First-principles data

Fe5Al6 (space group Immm) ((010)-plane biaxial strain: +1%, cell clamped out of plane) was studied in PBEsol+DMFT, where its computed band-gap energy equals 0.00 eV.